DFT results

r2SCAN meta-GGA run on Ir4CrTi5 (P4/mmm) (remark: elastically unstable) finished: crystallographic density Dx = 12 g cm⁻³
r²SCAN+rVV10 run on CuAg2PTe4 (I-4) finished: crystallographic density Dx = 6.04 g cm⁻³
r2SCAN meta-GGA run on Co5Cr (Amm2) finished: crystallographic density Dx = 8.84 g cm⁻³
r2SCAN meta-GGA run on V8ZrHf3 (P3m1) (remark: elastically unstable) finished: crystallographic density Dx = 8.56 g cm⁻³
r²SCAN+U run on MgMn5CrP6O24 (P1) finished: crystallographic density Dx = 3.41 g cm⁻³
r2SCAN meta-GGA run on Mo4GaSnC2 (P-6m2) finished: crystallographic density Dx = 8.84 g cm⁻³
r²SCAN+U run on SrCoF4 (I41/a) (remark: elastically unstable) finished: crystallographic density Dx = 4.30 g cm⁻³
r2SCAN meta-GGA run on Ga3Fe5Si2 (Cmcm) finished: crystallographic density Dx = 6.87 g cm⁻³
r2SCAN meta-GGA run on In5CrMg (P4/mmm) finished: crystallographic density Dx = 6.49 g cm⁻³
r2SCAN meta-GGA run on lead(II) arsenate (R-3m) finished: crystallographic density Dx = 7.92 g cm⁻³; vs experimental value: Pb3(AsO4)2 (phase not stated): density 7.8 g/cm³ (given as specific gravity)
r2SCAN meta-GGA run on IrSr4Ge (C2/c) finished: crystallographic density Dx = 5.07 g cm⁻³
r2SCAN meta-GGA run on Bi14O24S (Cm) finished: crystallographic density Dx = 8.47 g cm⁻³
r2SCAN meta-GGA run on Ag2Ba5F12 (C2/m) finished: crystallographic density Dx = 4.96 g cm⁻³
r2SCAN meta-GGA run on InCu2AgF8 (I-4) finished: crystallographic density Dx = 5.55 g cm⁻³
r2SCAN meta-GGA run on Ti2Pr6O6S7 (P21/m) finished: crystallographic density Dx = 5.34 g cm⁻³
r2SCAN meta-GGA run on Zn4PdNi2 (I4/mmm) finished: crystallographic density Dx = 8.37 g cm⁻³